Calculated properties

Compound & Case & Theory & Remark & Fermi-referenced Ni 2p3/2 XPS binding energy calibrated to a single measured peak [eV] & Ni 2p3/2 BE shift from the substrate signal [eV] & Initial-state term of ΔE$_{B}$(Ni 2p3/2) relative to the substrate line [eV] & Final-state term of ΔE$_{B}$(Ni 2p3/2) relative to the substrate peak [eV] \\
\hline
clean NiAl(110) & surface Ni atom (bonded to 6 Al and 4 Ni, and to Cl of the adsorbate; 0.1 Å below the adsorbate-free surface's top heavy atom) beside reacted SiH3Cl (split into SiH3 (on Ni) and Cl (on Al and Ni)), θ = 1.08 nm⁻² & r²SCAN ΔSCF on r²SCAN+rVV10 geometries & its lab check passed, but had no case like this; other products may be lower & 852.41 & -0.46 & -0.32 & -0.14 \\